Computed values

Compound  Space group  measured  Method  Result
Ni5Si2  C2/c  -  MACE-MPA-0 (machine-learned potential)  bulk modulus B_0 188 GPa
D019 MoCo3  No. 194  a = 5.13 Å (Ni3Sn type)  r2SCAN  lattice constant a 5.049 angstrom; c 4.116 angstrom; mass density 9.967 g/cm³; average nearest-neighbor distance 2.482 angstrom